Computed values

1. SrHOCl [P63mc], (11-20) surface, 10.3 Å film: HISS computed Eg 6.5 eV
2. Cl4SrZn [C2/c, no. 15], In_Zn, 1 of 4 replaced: r2SCAN M_tot per cell 1 μ_B, maximum spin magnetic moment on a single atom 0.289 μ_B
3. B2 CoSc (110) surface, 10.9 Å thick film: r2SCAN surface energy σ 1.8 J/m^2
4. Hf5Te4 [I4/m], P substituting for Te, 1 in 12: r2SCAN electronic DOS in a window of about ±0.4 eV centered on the Fermi energy 0.578 states/eV per atom
5. AgBaFSe (100) surface [P4/nmm, no. 129], 6.5 Å thick film: PBEsol ionisation energy 3.5 eV
6. lithium hexafluorotitanate [P-31m, no. 162]: LDA hole effective mass mh* harmonically averaged over directions 1.969 m_e, modulus of rigidity (Hill average) 50.28 GPa, Hill Young's modulus EH 125.1 GPa, stiffness matrix element C11 128.7 GPa, stiffness matrix element C12 41.43 GPa, stiffness matrix element C13 61.11 GPa
7. α-N2SZr2, P_N, 1 of 12 replaced: HSE06 (remark: doubtful: it includes the strain energy of another functional's geometry) energy of substitution 4.0 eV
8. Bi2Ca4O [I4/mmm, no. 139], neutral V_Ca (10-fold site), supercell of 35 atoms: r2SCAN maximum host-atom displacement Δr_max 0.352 angstrom
9. Fe2Mn5Ni3 [P4/mmm, no. 123]: r2SCAN (remark: doubtful: it relaxed to a cell whose proportions differ from the given one's by over 8%) total magnetic moment per atom 2.7 μB per atom
10. Al3Ga2O8 [C2/m, no. 12], P_O (site 1 of 3), 1 of 16 replaced: mBEEF electronic DOS in a window of about ±0.4 eV centered on the Fermi energy 0.102 states/eV per atom
11. Ir5CoAl4, (110) film, about 8 Å thick, with Cu for the outermost Co: HSE06 (remark: doubtful: the cells may be in different spin or electronic states, so their differences needn't come from the stated change) spin polarisation in the vicinity of the Fermi level 23.11 %
12. SnTi3 (100) surface [I4/mmm, no. 139], 6.0 Å thick film: PET-OMAD-S (machine-learned potential) surface energy σ 1.7 J/m^2
13. Ti2Mo3S10 [Cm], sheet, 2 layers: r2SCAN E_vac − EF 6.2 eV
14. Ni8ScTi15 [R-3m, no. 166]: SG4 electronic DOS in a window of about ±0.4 eV centered on the Fermi energy 1.397 states/eV per atom
15. Ge4Hf4Ni [C2/m, no. 12]: r2SCAN electronic DOS in a window of about ±0.2 eV centered on the Fermi energy 0.468 states/eV per atom
16. PbSn2Te3 [Immm]: r2SCAN mean atomic volume 33 Å³ per atom
17. Al2InIr3 (110) surface [P4/mmm, no. 123], 10.5 Å thick film: PBEsol surface energy σ 2.1 J/m^2
18. LaFI2, Y substituting for La in a sheet, 1 in 9: r2SCAN ionisation energy 6.8 eV
19. AlCoGd3S7 [P6_3, no. 173], neutral Co_Gd, supercell of 24 atoms: r2SCAN M_tot per cell 37 μ_B, maximum spin magnetic moment on a single atom 6.777 μ_B
20. AsSb5Y6 [C2/m, no. 12], neutral V_Sb (site 1 of 3), supercell of 36 atoms: mTASK electronic DOS in a window of about ±0.4 eV centered on the Fermi energy 0.128 states/eV per atom
21. BiMnPd5 [P4/mmm, no. 123], neutral V_Pd (12-fold site), supercell of 28 atoms: PBEsol average displacement of first-nearest-neighbor atoms away from the defect site -0.044 angstrom, maximum host-atom displacement Δr_max 0.075 angstrom
22. YBiO3 [R-3]: LDA (remark: doubtful: it includes the strain energy of another functional's geometry) formation energy -2.7 eV atom⁻¹
23. C4HfSiZr2 [P3m1, no. 156]: r2SCAN median of the optical transition energies 3.974 eV
24. cesium hexafluorobromate (11-20) surface [R-3m, no. 166], 14.4 Å thick film: HSE06 computed direct gap Eg,dir 4.781 eV
25. Ta2MoCo [P4/mmm], (110) surface, 6.7 Å film: vdW-DF-C09 electronic DOS in a window of about ±0.2 eV centered on the Fermi energy 0.984 states/eV per atom
26. CoScSi2Ti (010) surface [C2/m, no. 12], 5.8 Å thick film: HSE03 electronic DOS in a window of about ±0.2 eV centered on the Fermi energy 0.539 states/eV per atom
27. AlRu3SnY [P-6m2, no. 187], Ga_Al, 1 of 6 replaced: r2SCAN energy of substitution 0.2 eV
28. Ga2In2SSe3 [P3m1, no. 156]: HSE06+D3(BJ) (remark: doubtful: it includes the strain energy of another functional's geometry) formation energy -0.6 eV atom⁻¹
29. Hf2Zr16Zn3N3 [P1], middle pair: r2SCAN electronic DOS in a window of about ±0.4 eV centered on the Fermi energy 0.756 states/eV per atom, pair interaction energy (negative = attractive) 0.078 eV
30. CrS3Sc [R-3, no. 148]: PBEsol maximum spin magnetic moment on a single atom 2.675 μ_B
31. cadmium silicon phosphide (110) surface [I-42d, no. 122], 10.0 Å thick film: r2SCAN surface energy σ 0.8 J/m^2
32. CoTa2 [I4/mcm, no. 140], Hf_Ta, 1 of 16 replaced: TM electronic DOS in a window of about ±0.4 eV centered on the Fermi energy 0.939 states/eV per atom